formula & symmetry & case & theory & result \\
\hline
SrCaGe2N2 & P4mm & 1 + 1 superlattice & HSE06 & bulk modulus B 78 GPa \\
hexagonal NbMoC2 & #194 & - & TM & density of states within about 0.4 eV of the Fermi energy 0.759 states/eV per atom \\